DFT results

With HSE06, we obtain for trigonal lutetium tellurate (P312) a calculated band gap of 4.59 eV.

Calculations on monoclinic Bi$_{3}$PbRh$_{2}$ (Pm) with r2SCAN yield a net moment of 0.00 μB/atom.

With r²SCAN+rVV10, we obtain for rhombohedral BiLuSe$_{3}$ (R3m) a density of 7.41 g/cm³, an energy above competing phases of 36 meV/atom and a cohesive energy of 4.26 eV/atom.

Calculations on rhombohedral KAlC$_{2}$O$_{6}$ (R$\bar{3}$m) with r²SCAN+rVV10 yield a bulk modulus of 80 GPa.

Calculations on Cd3CrTe4 (I-42m) with r2SCAN yield a net moment of 0.50 μB/atom.

Calculations on cubic AlNaRb$_{2}$Br$_{6}$ (Fm$\bar{3}$m) with HSE06 yield an energy of formation of -1.60 eV/atom.

Calculations on KCa3OsO6 (R-3c) with r²SCAN with spin-orbit coupling, self-consistent yield a self-consistent anisotropy constant K in r2SCAN of 12.55 MJ/m³ and a self-consistent anisotropy energy per magnetic atom in r2SCAN of 11.482 meV.

Calculations on La2Ir3Si3 (I-4m2) with PBE yield an energy of formation of -0.98 eV/atom.

With r2SCAN, we obtain for the (100) surface of Ta2NbAu (P42/mmc) a surface energy of 2.48 J/m2.

Calculations on tetragonal Pa$_{2}$C$_{2}$Te (I4/mmm) with PBE yield a volume of 20.5 Å³/atom.

Calculations on monoclinic Al$_{4}$Ru$_{5}$Ce (C2/m) (spin-unpolarized) with r2SCAN yield a density of 8.63 g/cm³, a cohesive energy of 5.60 eV/atom and a states at Fermi level of 0.463 per eV per atom.

Calculations on trigonal CeK$_{2}$F$_{6}$ (P$\bar{3}$m1) with HSE06 yield a calculated band gap of 5.38 eV.

With PBE, we obtain for monoclinic GaTl$_{3}$F$_{6}$ (C2/c) a density of 6.93 g/cm³, an energy above competing phases of -19 meV/atom and a cohesive energy of 3.72 eV/atom.

Calculations on rhombohedral GdKS$_{2}$ (R$\bar{3}$m) with PBE yield a density of 4.03 g/cm³, an energy above competing phases of -183 meV/atom and a cohesive energy of 4.57 eV/atom.

Calculations on Co2C (Pnnm) with r2SCAN yield a largest atomic moment of 0.69 μB, a magnetisation of 0.00 T, a size of the spin polarisation at Fermi level of 0.0 % and a lead of parallel spins over the best other order of -19 meV per magnetic atom.

Calculations on tetragonal CrCo$_{2}$F$_{6}$ (P4$_{2}$/mnm) with PBE+U yield a volume of 12.9 Å³/atom.

Calculations on KB2PO6 (P21) with HSE06 yield a calculated least direct gap of 7.82 eV.

With PBE, we obtain for tetragonal Rh$_{6}$Te (P4/mmm) an energy of formation of 0.03 eV/atom.

Calculations on tetragonal Ta$_{2}$EuCsO$_{7}$ (P4/mmm) with r2SCAN yield an energy of formation of -3.03 eV/atom.

With r2SCAN, we obtain for trigonal Cu$_{2}$Ba$_{4}$S$_{3}$ (P$\bar{3}$m1) a density of 4.69 g/cm³, an energy above competing phases of 51 meV/atom, a cohesive energy of 4.33 eV/atom and a states at Fermi level of 0.19 per eV per atom.

With r2SCAN, we obtain for tetragonal CoRh$_{2}$Ge (I4/mmm) an energy of formation of -0.29 eV/atom.

Calculations on ScMnP (P63mc) with r2SCAN yield a net moment of 1.00 μB/atom.

Calculations on orthorhombic La$_{2}$NBr$_{3}$ (Ibam) with r2SCAN yield a net moment of 0.00 μB/atom.

With r²SCAN+rVV10, we obtain for KNbS2 (P63/mmc) a density of 4.11 g/cm³, an energy above competing phases of -25 meV/atom and a cohesive energy of 4.89 eV/atom.